First-principles data

crystal & symmetry & case & lab value & method & remark & result \\
\hline
Zn3CdS4 & P-43m & - & - & PBE & - & highest zone-centre vibration of the computed cell 306.8 cm⁻¹ \\
Pd$_{2}$Te$_{2}$SeS & P3m1, No. 156 & - & - & PBE+D3(BJ) & - & density of states within about 0.4 eV of the Fermi level 0.466 states/eV per atom \\
Al$_{3}$P$_{2}$As & Pmn2$_{1}$, No. 31 & (100)-oriented surface, d$_{slab}$ = 9.9 Å & - & LDA & - & electron affinity 4.8 eV \\
SnGe3 & P3m1 & (11-20) surface, 6.2 Å film, hydrogen-capped & - & PBEsol & - & theoretical smallest direct gap 1.907 eV \\
θ-Ga$_{2}$Cu & P4/mmm, No. 123 & lithium replacing copper, 1/8 substitution & - & LDA & - & lattice constant a 2.772 Å; lattice constant c 5.748 Å; mean distance from the doped site to its 12 nearest neighbours 2.621 Å; change in volume per atom 0.241 % \\
Sn$_{3}$Se$_{2}$Te & Immm, No. 71 & (100)-oriented surface, d$_{slab}$ = 4.4 Å & - & PBEsol & doubtful: it includes the strain energy of another functional's geometry & surface energy 0.3 J/m2 \\
Ti$_{2}$Pb$_{2}$Ca$_{3}$SrO$_{12}$ & P$\bar{4}$, No. 81 & - & - & PBEsol & - & mean electron effective mass 0.41 m_e \\
SiGe$_{2}$N$_{4}$ & Imma, No. 74 & - & - & PBEsol & - & volume 10 Å³/atom \\
Nb$_{2}$Ta$_{2}$C$_{3}$N & P3m1, No. 156 & - & - & TPSS & - & density of states within about 0.4 eV of the Fermi level 0.406 states/eV per atom \\
AlN & F-43m & (110) surface, 13.9 Å film & AlN (phase not stated): electron affinity = 1.9 eV (clean surface, approximate) & r²SCAN+rVV10 & - & electron affinity 2.6 eV \\
calcite-type AlBO$_{3}$ & - & silicon replacing boron, 1/8 substitution & - & PBEsol & - & substitution energy 3.4 eV \\
NiCo$_{3}$Si$_{2}$ & P2$_{1}$/m, No. 11 & (010)-oriented surface, d$_{slab}$ = 7.3 Å & - & LDA & - & theoretical band gap 0.0 eV \\
AlBNP & P3m1, No. 156 & (11$\bar{2}$0)-oriented surface, d$_{slab}$ = 11.1 Å & - & r2SCAN & - & ionization energy 5.1 eV \\
GaAl4P5 & Cm & - & - & r2SCAN & - & theoretical widest gap near the Fermi level 1.927 eV; theoretical gap between filled and empty levels 1.927 eV \\
CaC2-type LuC$_{2}$ & I4/mmm, No. 139 & (100)-oriented surface, d$_{slab}$ = 8.8 Å & - & SevenNet-0 (machine-learned potential) & - & surface energy 1.0 J/m2 \\
Ge6Si & C2/m & Sb substituting for Ge (site 3 of 6), 1 in 36 & - & PET-MAD-S 1.6 (machine-learned potential) & - & substitution energy 0.8 eV \\
MoWS$_{2}$Te$_{2}$ & P$\bar{6}$m2, No. 187 & neutral tungsten antisite on the tellurium site, pure-element reservoirs, 24-atom supercell & - & optB86b-vdW & doubtful: it includes the strain energy of another functional's geometry & formation energy 4.3 eV \\
Sn$_{2}$SeTe & C2/m, No. 12 & 2D slab, 1 layer thick & - & rev-vdW-DF2 & - & mean distance to the nearest neighbour 2.821 Å; height between the outermost atoms 3.230 Å; lattice constant a 4.421 Å; lattice constant b 8.811 Å \\
YNbO4 & P2/c & (010) surface, 10.8 Å film & - & revPBE & - & ionization energy 6.9 eV \\
Pb$_{4}$Te$_{3}$Se & Pm$\bar{3}$m, No. 221 & - & - & GFN1-xTB (tight binding) & - & volume 29 Å³/atom \\
rock-salt CsBr & Fm$\bar{3}$m, No. 225 & (001)-oriented surface, d$_{slab}$ = 14.4 Å & - & PBEsol & - & mean distance to the nearest neighbour 3.563 Å; distance between the film's outermost nuclei 10.75 Å; shortest distance between two atoms 3.555 Å \\
wurtzite GaP & - & (10$\bar{1}$0)-oriented surface, d$_{slab}$ = 10.0 Å & GaP (F-43m): electron affinity = 4 eV (300 K) & PBE & - & electron affinity 3.8 eV \\
WSSe & P$\bar{3}$m1, No. 164 & 2D slab, 2L & - & LDA & doubtful & ionization energy 4.6 eV \\
Co$_{4}$Zr$_{6}$GeSi$_{5}$ & Cm, No. 8 & neutral oxygen interstitial, pure-element reservoirs, 48-atom supercell & - & r2SCAN & - & formation energy -4.3 eV \\